{"compound": "MnO₄Pd", "space_group": "No. 14", "system": "neutral palladium vacancy, 36-atom cell", "method": "r2SCAN+rVV10", "remark": "doubtful: the moment doesn't fit the electron count, so bands are partly filled on this k-mesh", "M_tot per cell [μB]": 0.850, "maximum site-projected spin moment [μB]": 2.478}
{"compound": "Pt6CuSb", "space_group": "P4/mmm", "system": "Co substituting for Pt (next to 4 Cu and 8 Pt), 1 in 24", "method": "SOGGA", "remark": "doubtful", "M_tot per cell [μB]": 3.34}
{"compound": "TeZn", "space_group": "No. 59", "system": "zinc-site indium (site 1 of 2), 1 in 12", "method": "DD-r2SCANH", "remark": "doubtful", "M_tot per cell [μB]": 0.000, "maximum site-projected spin moment [μB]": 0.000}
{"compound": "N₂Si", "space_group": "No. 205", "system": "silicon-site silver, 1 in 16", "method": "PBEsol+SOC", "M_tot per cell [μB]": 0.999, "maximum site-projected spin moment [μB]": 0.290, "maximum absolute m_orb over all atomic sites [μB]": 0.014}
{"compound": "kusachiite (Bi₂CuO₄)", "system": "bismuth-site antimony, 1 in 8", "method": "r2SCAN+rVV10", "remark": "not the ground state", "M_tot per cell [μB]": 4, "maximum site-projected spin moment [μB]": 0.636}
{"compound": "monoclinic La₂O₅Si", "system": "oxygen-site bromine (site 4 of 5), 1 in 40", "method": "r2SCAN+D4", "M_tot per cell [μB]": 1, "maximum site-projected spin moment [μB]": 0.170}
{"compound": "AlBa₂NbO₆", "space_group": "No. 123", "system": "neutral aluminum interstitial, 30-atom cell", "method": "DFT (r2SCAN)", "remark": "doubtful: the moment doesn't fit the electron count, so bands are partly filled on this k-mesh", "M_tot per cell [μB]": 2.625, "maximum site-projected spin moment [μB]": 0.481}
{"compound": "Cs₃RbTe₂", "space_group": "No. 115", "system": "tellurium-site bromine, 1 in 8", "method": "DFT (PBEsol)", "remark": "doubtful", "M_tot per cell [μB]": 0.250, "maximum site-projected spin moment [μB]": 0.008}
{"compound": "As₃H₄MnNS₆", "space_group": "No. 146", "system": "nitrogen-site carbon, 1 in 4", "method": "DFT (r2SCAN)", "M_tot per cell [μB]": 19, "maximum site-projected spin moment [μB]": 4.434}
{"compound": "AgF₆SnTl", "space_group": "No. 149", "system": "neutral thallium interstitial, 27-atom cell", "method": "TASK", "M_tot per cell [μB]": 0.995, "maximum site-projected spin moment [μB]": 0.189}
{"compound": "LiMnSb", "space_group": "P4/nmm", "system": "neutral Sb-on-Mn antisite, 24-atom cell", "method": "DFT (PBEsol)", "M_tot per cell [μB]": 4, "maximum site-projected spin moment [μB]": 3.784}
{"compound": "Co₄MnY", "space_group": "No. 216", "system": "manganese-site rhenium, 1 in 4", "method": "rev-vdW-DF2", "remark": "doubtful", "M_tot per cell [μB]": 33.58}
{"compound": "ZnSiO3", "space_group": "Pnma", "system": "In substituting for Si, 25% In", "method": "WC", "M_tot per cell [μB]": 0.903, "maximum site-projected spin moment [μB]": 0.227}
{"compound": "BaSe3", "space_group": "Cmcm", "system": "P substituting for Se (5-fold site), 1 in 24", "method": "DFT (PBEsol)", "remark": "doubtful: the moment doesn't fit the electron count, so bands are partly filled on this k-mesh", "M_tot per cell [μB]": 0.789, "maximum site-projected spin moment [μB]": 0.198}
{"compound": "F₆Fr₂NaRh", "space_group": "No. 225", "system": "fluorine-site oxygen, 1 in 18", "method": "DFT (PBEsol)", "M_tot per cell [μB]": 1, "maximum site-projected spin moment [μB]": 0.435}
{"compound": "AlInN₂", "space_group": "No. 6", "system": "nitrogen-site silicon (site 3 of 8), 1 in 16", "method": "DFT (PBEsol)", "remark": "doubtful", "M_tot per cell [μB]": 0.498, "maximum site-projected spin moment [μB]": 0.091}
{"compound": "Ge₂O₆TiZr", "space_group": "No. 160", "system": "germanium-site gallium (site 2 of 2), 1 in 6", "method": "DFT (PBEsol)", "remark": "doubtful: two programs disagree under PBEsol", "M_tot per cell [μB]": 0.125, "maximum site-projected spin moment [μB]": 0.019}
{"compound": "Ir₂P₂Sr", "space_group": "No. 145", "system": "iridium-site iron (site 1 of 2), 1 in 18", "method": "DFT (PBEsol)", "remark": "doubtful", "M_tot per cell [μB]": 0.413, "maximum site-projected spin moment [μB]": 0.177}
{"compound": "antiferrodistortive O₃SrTi", "system": "titanium-site cadmium, 1 in 8", "method": "optB86b-vdW", "remark": "doubtful: the moment doesn't fit the electron count, so bands are partly filled on this k-mesh", "M_tot per cell [μB]": 0.862, "maximum site-projected spin moment [μB]": 0.045}
{"compound": "wurtz-stannite Cu₂MgS₄Si", "system": "silicon-site molybdenum, 1 in 4", "method": "TM", "M_tot per cell [μB]": 2, "maximum site-projected spin moment [μB]": 1.416}
{"compound": "Mn2CoAl", "space_group": "F-43m", "system": "Cd substituting for Al, 1 in 8", "method": "DFT (PBEsol)", "remark": "doubtful", "M_tot per cell [μB]": 15.09, "maximum site-projected spin moment [μB]": 2.561}
{"compound": "Ca6TiO8", "space_group": "Fm-3m", "system": "N substituting for O (5-fold site), 12.5% N", "method": "r2SCAN+SOC", "M_tot per cell [μB]": 1, "maximum site-projected spin moment [μB]": 0.515, "maximum absolute m_orb over all atomic sites [μB]": 0.000}
{"compound": "AlBrS", "space_group": "No. 12", "system": "aluminum-site germanium, 1 in 12", "method": "rVV10", "M_tot per cell [μB]": 1, "maximum site-projected spin moment [μB]": 0.172}
{"compound": "BaO₁₂Sc₂Se₄", "space_group": "No. 2", "system": "selenium-site iron (site 2 of 2), 1 in 8", "method": "DFT (r2SCAN)", "M_tot per cell [μB]": 4, "maximum site-projected spin moment [μB]": 2.888}